DFT results

Formula & Symmetry & Theory & Mean atomic volume [Å³/atom] \\
\hline
trigonal CaYIO$_6$ & P$\bar{3}$1c & r2SCAN meta-GGA & 14.0 \\
TiAu4 & I4/m & r2SCAN meta-GGA & 17.0 \\
tetragonal Cd$_7$Be$_8$SnO$_{16}$ & I$\bar{4}$ & r2SCANh & 10.4 \\
orthorhombic Ba$_2$Sr$_2$Au$_3$ & Cmcm & r2SCAN meta-GGA & 35.5 \\
trigonal Fe$_2$Co$_3$Ga & P$\bar{3}$m1 & r2SCAN meta-GGA & 11.4 \\
MAX-phase Hf$_2$GeC & - & r2SCAN meta-GGA & 15.8 \\
LiZnInF6 & P321 & r2SCAN+rVV10 & 11.5 \\
Sc9Mg3O2 & P-3m1 & r2SCAN meta-GGA & 19.8 \\